| Formula | Symmetry | System | Functional | Result | measured |
|---|---|---|---|---|---|
| calcite-type AlBO3 | - | - | r²SCAN | density 3.60 g/cm^3; decomposition energy (negative if stable) 2 meV atom⁻¹; E_coh per atom 6.62 eV atom⁻¹ | - |
| Mg2AsN3 | Cmc21 | - | r²SCAN | density 3.83 g/cm^3; decomposition energy (negative if stable) -139 meV atom⁻¹; E_coh per atom 4.10 eV atom⁻¹ | - |
| zinc-blende CdTe | F-43m | - | r2SCAN+rVV10 | density 5.75 g/cm^3; E_coh per atom 2.43 eV atom⁻¹ | density = 5.86 g/cm³ (cubic), cohesive energy = 2.2 eV per atom |
| rock-salt TiN | - | - | r²SCAN | density 5.42 g/cm^3; E_coh per atom 6.68 eV atom⁻¹; electronic density of states at the Fermi level N(E_F) 0.407 per eV per atom | density = 5.39 g/cm³ (B1, 298 K, composition about TiN0.97), cohesive energy = 6.7 eV per atom (rock-salt) |
| CoBe3 | I4/mmm | - | r²SCAN | density 4.29 g/cm^3; decomposition energy (negative if stable) -42 meV atom⁻¹; E_coh per atom 4.25 eV atom⁻¹; electronic density of states at the Fermi level N(E_F) 0.10 per eV per atom | - |
| NdFeAl4 | Pmma | non-spin-polarized | r²SCAN | density 4.82 g/cm^3; electronic density of states at the Fermi level N(E_F) 0.469 per eV per atom | - |
| Sc3GaN | Pm-3m | - | r²SCAN | density 4.35 g/cm^3; decomposition energy (negative if stable) -83 meV atom⁻¹; E_coh per atom 5.23 eV atom⁻¹; electronic density of states at the Fermi level N(E_F) 0.44 per eV per atom | - |
| HfTi2N | Cmmm | - | r²SCAN | density 8.07 g/cm^3; decomposition energy (negative if stable) -24 meV atom⁻¹; E_coh per atom 6.25 eV atom⁻¹; electronic density of states at the Fermi level N(E_F) 0.39 per eV per atom | - |
| Nb8Mn | C2/m | - | r²SCAN | density 8.40 g/cm^3; decomposition energy (negative if stable) 39 meV atom⁻¹; E_coh per atom 6.04 eV atom⁻¹; electronic density of states at the Fermi level N(E_F) 1.09 per eV per atom | - |
| NaPtPb2 | Cmcm | - | r2SCAN-L | density 10.27 g/cm^3; electronic density of states at the Fermi level N(E_F) 0.37 per eV per atom | - |
| 2H-AgAlO2 | - | - | r²SCAN | density 6.30 g/cm^3; decomposition energy (negative if stable) -59 meV atom⁻¹; E_coh per atom 5.21 eV atom⁻¹ | - |
| TbCoGa | Pnma | - | r²SCAN | density 9.02 g/cm^3; decomposition energy (negative if stable) 99 meV atom⁻¹; electronic density of states at the Fermi level N(E_F) 0.55 per eV per atom | - |